DFT results

Crystal	Space group	System	Theory	Remark	Result
wurtzite Ga0.917In0.083N, 180° domain wall, (10-10) wall plane	-	IDB*-type inversion domain wall (zigzag), one random occupation of a 216-site cell	r2SCAN+rVV10	-	mean bond length of Ga (inside a domain) 1.949 Å; mean bond length of In (inside a domain) 2.113 Å; mean bond length of Ga (at the wall) 1.943 Å; mean bond length of In (at the wall) 2.115 Å
β-gallium(III) oxide	-	Cu replacing Ga, Ga site surrounded by 6 O atoms averaging 2.00 Å away, m_tot(q = 0) = 2 μB, m_tot(q = -1) = 1 μB	HSE06	such barriers missed their lab check, and real ones can be far lower	Marcus capture barrier (electron capture at charge 0) 0.35 eV
gaseous MoO2(SiH3)F	-	-	ωB97X-D3(BJ)	a species has a lower, rearranged form	dipole moment 1.85 D
SrCp2 adsorbed on hydroxylated α-Al2O3(0001), with 15.3 bridging OH per nm²	-	molecular adsorption, coverage 0.73 nm⁻²	ωB97M-V//r2SCAN+rVV10	not checked against measurements	adsorption energy (negative if bound) -1.83 eV
reaction 3 Rh(Me-amd)(CO)2(g) + 4 SiH4(g) → Rh3Si4(s) + 3 CH3NCCH2(g) + 3 HCN(g) + 6 CO(g) + 25/2 H2(g)	-	Me-amd: N,N'-dimethylacetamidinate	RPBE//rev-vdW-DF2	this method missed its lab check, putting depositions too far uphill	electronic reaction energy 7.75 eV; reaction free energy with each gas at 1 bar (200 °C) -5.16 eV; reaction free energy with each gas at 1 bar (300 °C) -7.43 eV; reaction free energy with each gas at 1 bar (400 °C) -9.74 eV
α-cristobalite SiO2(101) with 4.9 single silanols per nm²	-	reaction O-MoOCl3* + H2O → O-MoOCl2(OH)* + HCl (co-reactant's ligand exchange; following O-H* + MoOCl4 → O-MoOCl3* + HCl; the grafted Mo is bonded to one O of the surface), 1.63 nm² cell	r2SCAN+rVV10	this method missed its lab check on barriers	activation barrier (from the adsorbed state) 0.64 eV; transition-state energy (relative to the separated reactants) -0.32 eV; reverse barrier (from the adsorbed products) 0.01 eV; overall barrier (largest rise from any state to a later one, desorption included) 1.22 eV
Pca21-phase Hf0.5Zr0.5O2 doped with 6.25% Y and 3.12% Ce (cation-site basis) and containing 1.56% compensating O vacancies (O-site basis)	-	cell and ions relaxed to zero stress, single Zr15Hf14Y2CeO63 SQS cell	r2SCAN+rVV10	-	effective coordination number of Y 6.8; mean bond length of Y 2.279 Å; effective coordination number of Hf 6.7; mean bond length of Hf 2.130 Å; effective coordination number of Zr 6.6; mean bond length of Zr 2.144 Å
polar orthorhombic Hf0.5Zr0.5O2 with C substituting for 3.12% of the cations	-	zero stress, one Zr16Hf15CO64 SQS supercell, best unconstrained minimum-energy path found for switching 32 f.u.	HSE06 on r2SCAN+rVV10 geometries	-	calculated band gap (at the transition state) 5.75 eV
Ge–O bond cleavage in GeH(GeH3)2–OH (germanium cluster model) by H3PO4 in aqueous solution	-	3 added explicit waters, c(etchant) = 1 mol/L, direct no-adduct path instead of the lowest path located	ωB97M-V/C-PCM//B3LYP-D4	this method missed its lab check; rough, as a constrained structure stands in for a saddle	Gibbs energy barrier at 25 °C (largest rise from the reactants or any minimum reached first) 74.9 kJ/mol
zinc(II) oxide	-	H-Na pair (H(i)–Na(Zn)), charge 0, atom: O with 3 Zn at 1.92 Å and 1 Na at 2.18 Å, 2.2 Å from the defect	HSE06 ΔSCF on r2SCAN geometries	such values missed their lab check	core-level O 1s binding-energy shift (relative to the perfect crystal) -0.73 eV
Y-doped wurtzite Al0.83Sc0.17N with Y on 8.33% of cation sites	-	zero pressure, one Al36Sc8Y4N48 SQS, single-domain state	r²SCAN	not checked against measurements	elastic constant C11 309 GPa; elastic constant C12 146 GPa; elastic constant C13 124 GPa; elastic constant C33 251 GPa; elastic constant C44 99 GPa
mono-Cl-terminated Ge(111), one Cl per top-layer Ge	-	etch step (*Ge)3GeCl + Cl(g) → (*Ge)2GeCl2 + *Ge• (Cl• breaking the Ge-Ge back bond), surface unit cell of 1.25 nm²	RPBE//r2SCAN+rVV10	not checked against measurements; without the halogen atom's spin-orbit coupling	adsorption energy before reaction (negative if bound) -0.11 eV
(111) surface of silicon with every outermost atom terminated by a single hydrogen atom	-	etch step (*Si)Si(OH)3 + H2O(g) + NH3(g) → *SiH + NH3(g) + Si(OH)4(g) (H2O breaking the last Si-Si back bond, with NH3 as the proton's relay; once the site has reacted with 2 H2O), 1.15 nm² supercell	transition-state theory on rev-vdW-DF2//r2SCAN+rVV10	r2SCAN+rVV10 missed its lab check on barriers; a higher saddle may lie on the way	log10 of the rate constant of crossing the barrier in s⁻¹ (from the adsorbed state, 25 °C) -4.7; log10 of the rate constant of crossing the barrier in s⁻¹ (from the adsorbed state, 250 °C) 1.9; log10 of the rate constant of crossing the barrier in s⁻¹ (from the adsorbed state, 600 °C) 5.3
zinc-blende AlAs	F-43m	P on Al's site	r2SCAN with HSE06 band edges	such peaks were too low in GaN	emission peak if radiative (hole capture at charge 0) 1.02 eV
Bi on S's site in free-standing monolayer 1T-SnS2	-	-	HSE06	not checked against measurements	formation energy when neutral (from solid Bi and α-S) 2.35 eV
InGaZnO4 quenched into the amorphous state at 270 K ps⁻¹	-	Ga atom (bonded to 5 O; 3.63 Å from the defect) at an O vacancy holding one H (charge +1; as H on metal; the missing O was bonded to 1 In and 3 Zn; nearest metals Zn at 1.9 Å, Zn at 1.9 Å, Zn at 2.3 Å, In at 2.4 Å and Ga at 3.6 Å)	LAK on r2SCAN geometries	such values missed their lab check; a learned potential made the glass	quadrupole coupling C_Q of ⁷¹Ga -19.8 MHz
CpRh(C2H4)2/purge/(CH3)2NNH2/purge sequence for thermal Rh ALD on Rh(111)	-	doses: 10 Pa for 2 s then 100 Pa for 10 s, with 5 s purges	a mean-field microkinetic model on optB88-vdW//rev-vdW-DF2 (worse than guessing on published processes)	this model missed its lab check; the model has no sink for the precursor's carbon, so any that stays limits growth; no growth of Rh, with solid C favoured; that may be false, as this functional puts deposition too far uphill	net Rh growth per cycle (100 °C) 0.00 atoms/nm²; net Rh growth per cycle (200 °C) 0.00 atoms/nm²; net Rh growth per cycle (300 °C) 0.00 atoms/nm²
polar orthorhombic ZrO2 with Ti substituting for 6.25% of the cations	-	Zr30Ti2O64 SQS (one configuration), (001) film strained biaxially by -2%, collective polarization reversal, o-t-o path	LDA	the same calculation in r2SCAN+rVV10 missed its lab check; real films switch at far lower fields	intrinsic coercive field from the path's steepest slope (forward) 10.4 MV/cm; intrinsic coercive field from the path's steepest slope (backward) 11.3 MV/cm
a shorted capacitor of wurtzite AlN (0001) between Cu(111) electrodes	-	8 cation planes thick, fcc Cu strained to fit the film, abrupt single-domain model	LDA on r2SCAN+rVV10 geometries	the same calculation in r2SCAN+rVV10 missed its lab check; includes any change in the interface's bonding	change in the electron barrier on polarization switching (pointing away from the electrode minus toward it) 0.41 eV
hole-induced peroxide defect (self-trapped holes, net charge +2) in amorphous In-Ga-Zn oxide of atomic ratio In:Ga:Zn = 1:1:4	-	Fermi level at the conduction band minimum, against the perfect film	HISS	a learned potential made the glass; not checked against measurements, and a related check on crystals missed	standard deviation over sites at the top of the valence band of the formation energy (charge +2) 0.59 eV
rutile TiO2 supercell (8 formula units) with 1 Al and 1 Ta substituting for Ti atoms	-	lowest-energy configuration found, (110) film epitaxially strained to SnO2, space group Cm, axes of the ideal rutile cell with a ≤ b	r2SCAN+rVV10	not checked against measurements; functionals give different space groups; for one orientation of the dopants; the cell is polar, so this may be a frozen ferroelectric's response; undoped rutile TiO2 comes out much too soft; includes local shifts around the defects	ionic polarization from formal charges 43.6 μC/cm²
2H-molybdenum disulphide	-	interstitial H atom, 2H polytype, at the measured lattice, charge +1, atom: S with 1 H at 1.37 Å and 3 Mo at 2.37 Å, 1.4 Å from the defect	r2SCAN ΔSCF	such values missed their lab check, which had only other elements	core-level S 2p binding-energy shift (relative to the perfect crystal) 2.13 eV; initial-state part of the S 2p shift (relative to the perfect crystal) 1.86 eV; final-state (screening) part of the S 2p shift (relative to the perfect crystal) 0.27 eV
CH2NH2* → CH2* + NH2* on Ir(111)	-	-	r2SCAN+rVV10//rev-vdW-DF2	the same calculation in rev-vdW-DF2 missed its lab check	activation barrier from the adsorbed reactant 1.95 eV
homogeneous gas reaction MoOCl3 + H2O → Mo(OH)2Cl3 (addition route)	-	-	ωB97X-D3(BJ)	-	reaction entropy at 298 K and 1 bar -158.3 J/(mol K); zero-point contribution to the reaction enthalpy 7.5 kJ/mol